Calculated properties

| compound | symmetry | case | theory | remark | result | experimental value |
|---|---|---|---|---|---|---|
| monoclinic Pd13Fe | C2/m | (110) surface | RPBE | - | adsorption energy of H by RPBE -0.44 eV; adsorption energy of CO by RPBE -1.60 eV; adsorption energy of H less that of CO by RPBE 1.16 eV | - |
| Cs2Ca2BiSb | Pmma | - | r2SCAN+rVV10 | - | density 4.30 g/cm³; energy above competing phases 0 meV/atom; cohesive energy 2.87 eV/atom | - |
| LiCu2MgAlTe4 | Pnma | - | DFT-r2SCAN | - | formation energy -0.6 eV/atom | - |
| trigonal SrBaSF2 | P3m1 | - | DFT-r2SCAN | - | density 4.29 g/cm³; energy above competing phases 47 meV/atom; cohesive energy 5.16 eV/atom | - |
| rocksalt indium monoarsenide | Fm-3m | (110) surface | DFT-r2SCAN | - | surface energy 0.5 J/m2 | InAs (F-43m): surface energy = 0.43 J/m² (single crystal, (110) face, indentation) |
| CsScSeS | R3m | - | DFT-HSE06 | - | calculated band gap 2.2 eV | - |
| wurtzite carborundum | - | - | an optimally tuned hybrid | - | calculated band gap 3.5 eV | band gap = 3.3 eV (2H, indirect) |
| Cu2CdSnS4 | I-4 | - | r2SCAN+rVV10 | - | volume 21 Å³/atom | - |
| L12 Pt3Y | Pm-3m | - | DFT-r2SCAN | - | bulk modulus 186 GPa | - |
| orthorhombic CuCaNaSi | Pmn21 | - | DFT-r2SCAN | - | density 2.67 g/cm³; energy above competing phases 179 meV/atom; cohesive energy 3.08 eV/atom | - |
| BiZnO3 | R3 | - | DD-r2SCANH with spin-orbit coupling | - | excess of the least direct gap over the band gap by DD-r2SCANH 0.75 eV | - |
| B2 LuIr | Pm-3m | - | DFT-r2SCAN | - | formation energy -1.0 eV/atom | formation enthalpy = -171 kJ/mol, or -0.886 eV/atom (298 K, high temperature calorimetry) |
| PtTe | R-3m | - | r2SCAN+D4 | - | density 11.63 g/cm³; energy above competing phases -6 meV/atom; states at Fermi level 0.44 per eV per atom | - |
| rhombohedral InAcO3 | R3c | - | DFT-r2SCAN | - | density 8.82 g/cm³; energy above competing phases 21 meV/atom; cohesive energy 5.66 eV/atom | - |
| rhombohedral Co3Fe4Si | R-3m | (11-20) surface | DFT-r2SCAN | - | surface energy 2.5 J/m2 | - |
| LuReC2 | P63/mmc | - | DFT-r2SCAN | - | shear modulus 181 GPa; Young's modulus 444 GPa | - |
| tetragonal Ti4Sr3Cs2O11F2 | I4/mmm | (001) surface | r2SCAN+rVV10 | - | surface energy 0.2 J/m2 | - |
| rhombohedral Au2Cu3Y | R3m | (10-14) surface | DFT-r2SCAN | - | surface energy 1.4 J/m2 | - |
| K2Zn(N3)N | P4/mmm | - | r2SCAN+rVV10 | - | density 2.43 g/cm³; energy above competing phases 157 meV/atom; cohesive energy 3.32 eV/atom | - |
| ZnAlMoO4 | P-4m2 | (211) surface | DFT-r2SCAN | may be polar | surface energy 1.9 J/m2 | - |
| hexagonal AlNiTb3O7 | P63 | - | r2SCAN+U | - | bulk modulus 129 GPa | - |
| RbNbO3 | Pm-3m | - | DFT-PBEsol | - | calculated band gap 1.5 eV | - |
| monoclinic V5O9 | C2/m | - | DFT-r2SCAN | the magnetic order is undecided | largest atomic moment 1.27 μB; magnetisation 0.53 T; size of the spin polarisation at Fermi level 100 %; lead of parallel spins over the best other order 0.0 meV per magnetic atom | - |
| trigonal LiB3N | P-3m1 | - | DFT-r2SCAN | - | volume 8 Å³/atom | - |
| hexagonal Pt6ZrSc | P63/mmc | (0001) surface | BEEF-vdW, on RPBE's structures | - | adsorption energy of H by BEEF-vdW -0.51 eV; adsorption energy of CO by BEEF-vdW -1.67 eV; adsorption energy of H less that of CO by BEEF-vdW 1.15 eV | - |
| monoclinic Sc5O7 | C2/m | - | r2SCAN+rVV10 | - | volume 11 Å³/atom | - |
| rhombohedral Sc4Sr3O9 | R3 | He in an interstitial position (He_{i}) | DFT-r2SCAN | - | binding energy of one added He atom -0.63 eV; volume that one added He atom takes up 3.0 Å³; change of the cell's net moment with one He atom added 0.00 μB | - |
| monoclinic IrRhSi2 | P21 | spin-unpolarized | DFT-r2SCAN | - | density 11.20 g/cm³; cohesive energy 6.19 eV/atom; states at Fermi level 0.078 per eV per atom | - |
| monoclinic V4Mn3Ni3O16 | C2 | - | r2SCAN+U (on a learned potential's structures, which DFT didn't relax again where its forces were small, with any size correction from that potential's own relaxations) | - | migration barrier for interstitial Cu along the easiest path 0.83 eV | - |
| rhombohedral OsFe3Mn3N7 | R3 | spin-unpolarized | DFT-r2SCAN | - | density 7.66 g/cm³; cohesive energy 4.69 eV/atom; states at Fermi level 0.696 per eV per atom | - |
| tetragonal W4LaB4 | P42/n | (130) surface | DFT-r2SCAN | - | work function 4.1 eV | - |
| monoclinic RuGa14SiN16 | Cm | - | DFT-r2SCAN | - | largest atomic moment 1.01 μB; magnetisation 0.06 T; lead of parallel spins over the best other order 28 meV per magnetic atom | - |